{"formula": "Dy2ScAlO6", "sg": "P21/c", "xc": "DD-RSH-CAM", "remark": "4f levels left out", "computed band gap Eg [eV]": 7.77}
{"formula": "AsBr8Cl24I12Sb3", "sg": "P-1, No. 2", "xc": "an optimally tuned hybrid with spin-orbit coupling", "computed band gap Eg [eV]": 2.23}
{"formula": "Sm3Sc(HO2)(SeO4)4(OH)3·4H2O", "sg": "P1, No. 1", "xc": "r2SCAN+rVV10", "remark": "4f levels left out", "computed band gap Eg [eV]": 3.28}
{"formula": "AsGaO3", "sg": "P6322, No. 182", "xc": "HSE", "computed band gap Eg [eV]": 4.93}
{"formula": "S3SbSc", "sg": "P21/m, No. 11", "xc": "HSE", "computed band gap Eg [eV]": 1.33}
{"formula": "B7F2N5O2", "sg": "P21, No. 4", "xc": "DD-r2SCANH", "computed band gap Eg [eV]": 8.15}
{"formula": "Ge3Mn13Na2", "sg": "I4/mmm, No. 139", "xc": "r²SCAN", "computed band gap Eg [eV]": 0.00}
{"formula": "Al2AsCuSe2", "sg": "I-4m2, No. 119", "xc": "HSE", "computed band gap Eg [eV]": 1.83}
{"formula": "BeLaMgN4P", "sg": "P1, No. 1", "xc": "HSE", "computed band gap Eg [eV]": 3.72}
{"formula": "Na13Nb4O17", "sg": "P-1, No. 2", "xc": "HSE", "computed band gap Eg [eV]": 4.17}
{"formula": "Ag23CdTcSb7O32", "sg": "C2", "xc": "HSE", "computed band gap Eg [eV]": 0.68}
{"formula": "HfNiS2", "sg": "P3m1, No. 156", "xc": "r²SCAN", "computed band gap Eg [eV]": 0.14}
{"formula": "rhombohedral K2O3Sn2", "xc": "r²SCAN", "computed band gap Eg [eV]": 1.36}
{"formula": "AuClMg2O2", "sg": "R-3m, No. 166", "xc": "HSE", "computed band gap Eg [eV]": 3.27}
{"formula": "L12 trititanium aluminide", "xc": "r²SCAN", "computed band gap Eg [eV]": 0.00, "experiment": "Ti3Al (P63/mmc): band gap 0 eV (metallic, no gap)"}
{"formula": "La15CuO24", "sg": "I4/m", "xc": "HSEsol", "computed band gap Eg [eV]": 2.65}